| Compound | Space group | System | Theory | Result |
|---|---|---|---|---|
| A15 V3Pt | - | +3% uniaxial strain along [001], other dimensions held | GGA-PBE | mean nearest-neighbour (NN) spacing 2.484 Å; minimum first-shell coordination distance d_min of V 2.382 Å; longest V–neighbour distance in the first coordination sphere 3.014 Å |
| ordered AlP0.5As0.5 | P3m1, no. 156 | +3% uniaxial strain along [0001], other dimensions held | DFT-LDA | mean nearest-neighbour (NN) spacing 2.410 Å; minimum first-shell coordination distance d_min of P 2.395 Å; longest P–neighbour distance in the first coordination sphere 2.399 Å |
| Ga4TeSeS2 | P3m1 | - | PBE+D3(BJ) | mean nearest-neighbour (NN) spacing 2.440 Å; lattice parameter along the a axis 3.766 Å; length of lattice vector c 15.71 Å; avg. NN distance at the Ga site (4 neighbors) 2.460 Å |
| ZrSiC2 | P3m1, no. 156 | +2% biaxial strain in the (0001) plane, other dimensions held | GGA-PBEsol | mean nearest-neighbour (NN) spacing 1.996 Å; minimum first-shell coordination distance d_min of Zr 2.122 Å; longest Zr–neighbour distance in the first coordination sphere 2.264 Å |
| Nb2W2S7Se | P3m1, no. 156 | +3% uniaxial strain along [1-100], other dimensions held | PBE+D3(BJ) | mean nearest-neighbour (NN) spacing 2.450 Å; minimum first-shell coordination distance d_min of Se 2.578 Å; longest Se–neighbour distance in the first coordination sphere 2.593 Å |
| Y4CdAs4S | R3m, no. 160 | +2% uniaxial strain along [0001], other dimensions held | GGA-PBE | mean nearest-neighbour (NN) spacing 2.735 Å; minimum first-shell coordination distance d_min of Cd 2.634 Å; longest Cd–neighbour distance in the first coordination sphere 2.771 Å |
| GeSi7 | Amm2 | on the lattice of SnSi7 | r2SCAN meta-GGA | mean nearest-neighbour (NN) spacing 2.408 Å; avg. NN distance at the Ge site (4 neighbors) 2.439 Å |
| Ta4Ru2C3N3 | P-62m, no. 189 | +3% biaxial strain in the (10-10) plane, other dimensions held | GGA-PBEsol | mean nearest-neighbour (NN) spacing 2.208 Å; minimum first-shell coordination distance d_min of N 2.189 Å; longest N–neighbour distance in the first coordination sphere 2.452 Å |